Calculated properties

Within r2SCAN, the (21-31) surface of Y2Rh3Ge (space group R-3m) is found to have a work function of 3.4 eV.
orthorhombic Cu2MgIn2S5 (space group C222, no. 21) was studied in r2SCAN, where its volume equals 22 Å³ per atom.
monoclinic Ti2VO5 (space group C2/c, no. 15) (ion: Cu, by: interstitial, directions: 1) was studied in a learned potential (on structures that it relaxed and DFT didn't), where its copper interstitial migration energy along the most favorable pathway (machine-learning potential) equals 0.60 eV.
A (001) slab of tetragonal LuAg2 (space group I4/mmm, no. 139) was studied in r2SCAN, where its work function equals 4.4 eV.
The (001) surface of Sb(BF4)F4 (space group P21/c) was studied in band alignment in G0W0 (on r²SCAN's bands), where its ionization energy (G0W0) equals 14.20 eV and its EA (G0W0, most stable surface) equals 4.17 eV.
Within LDA, the (20-21) surface of Y3GaN2 (space group P63/mmc) is found to have a surface energy γ of 1.3 J/m2.
Within r2SCAN, a (112) slab of orthorhombic Y2Rh2Ga (space group Immm, no. 71) (remark: on (112), C next to Y, H to Rh and Y) is found to have an activation barrier Ea for dissociative adsorption of CH4(g) calculated with the r2SCAN functional of 0.677 eV, a r2SCAN activation energy for dissociation of adsorbed CH4 of 0.92 eV, a CH4 dissociation TS energy (r2SCAN) of 0.68 eV and an EFS(CH4 dissociation, adjacent fragments, r²SCAN) of -0.41 eV.
monoclinic PbY2Te4 (space group P2/m, no. 10) was studied in r²SCANh, where its ΔHf equals -1.4 eV atom⁻¹.